Computed values

We ran PET-MAD-S 1.6 (machine-learned potential) on orthorhombic Ag₂Al₂CdInSc₂ (Cmmm) and found that its ΔE_mix vs. Pmmm AgScInAl and Pmmm AgScCdAl is -0.071 meV per atom.